Simulation summary

| compound | case | method | remark | isotropic ⁶⁹Ga hyperfine coupling a [MHz] | axial ⁶⁹Ga hyperfine coupling b (A∥ = a + 2b) [MHz] |
|---|---|---|---|---|---|
| wurtzite GaN | B-Cd pair (B$_{\mathrm{Ga}}$–Cd$_{\mathrm{Ga}}$), charge 0, spin 1/2, about C1 symmetry, nucleus: Ga with 4 N at 1.94 to 2.00 Å, 3.28 Å from the atom with the most spin | hybrid DFT (HSE06) | the isotropic part lacks core polarization | -13.0 | 0.52 |